Q: What does HSE12 give for tetragonal manganese(II) sulfide in I4̄m2, #119?
A: The calculated width of the largest electronic gap close to EF is 4.033 eV, the calculated electronic gap between occupied and empty levels is 4.033 eV and the largest on-site spin moment is 4.487 μ_B.
As measured, MnS (α, Fm-3m) has an ordered moment of 5 μB (for Mn, 4.2 K).

Q: What does HISS give for an oxygen-on-selenium substitution (site 5 of 5) in monoclinic Hf₄S₂Se₅Te in Pm, #6 (1 of 10 replaced)?
A: The calculated width of the largest electronic gap close to EF is 0.698 eV and the calculated electronic gap between occupied and empty levels is 0.698 eV.

Task: estimate the HSE06 result for a hydrogen-on-oxygen substitution (site 3 of 3) in thortveitite (scandium disilicate) in C2/m, #12 (1 of 21 replaced).
Answer: calculated width of the largest electronic gap close to EF 5.524 eV, calculated electronic gap between occupied and empty levels 0.944 eV, total spin magnetic moment of the cell 1 μ_B and largest on-site spin moment 0.443 μ_B

Task: estimate the HSE06 result for a sulfur-on-oxygen substitution (site 2 of 3) in orthorhombic aluminum tetraoxycarbide in Cmc2₁, #36 (6.25% S substitution).
Answer: calculated width of the largest electronic gap close to EF 3.286 eV and calculated electronic gap between occupied and empty levels 3.286 eV